A gallium-on-arsenic antisite defect neighboring a gallium-on-arsenic antisite defect ($\mathrm{Ga_{As}}$–$\mathrm{Ga_{As}}$) in zincblende gallium monoarsenide (F$\bar{4}$3m) (charge 0, spin 1, about Cs symmetry, nucleus: As with 4 Ga at 2.45 to 2.48 Å, 3.92 Å from the atom with the most spin, mean of 2 alike) was studied in PBEsol on HSE06 geometries (remark: the ground state is unsure; not a gapped ground state in this method; the isotropic part lacks core polarization; in a test radical the isotropic part was over 25% off the all-electron value), where its ⁷⁵As isotropic hfcc equals 16.3 MHz and its axial hyperfine interaction parameter b for ⁷⁵As (where A∥ = a + 2b) equals 6.58 MHz.